At the r²SCAN molecular dynamics level, the recoil ejection of F from the surface of Si(100)(2×1) with H–Si–Si–H dimers after taking up 1.7 × 10¹⁴ HF/cm² (kick along the outward normal to the F atom, which has 1 F-Si bond to the surface and lies 0.13 Å below the highest atom, 1.18 nm² cell at 0 K, one trajectory after a recoil of 7.781 eV) shows a max. F restoring force of 3.79 eV/Å, a F height change z − z0 at the peak restoring force of 0.62 Å, a polar emission angle as the F comes clear of the surface of 26 deg, a parallel kinetic energy E∥ of F on clearing the surface of 0.21 eV, a kinetic energy in the slab upon escape of the fluorine atom of 0.51 eV and a max atomic displacement (slab atoms, at the time of F escape) of 0.68 Å.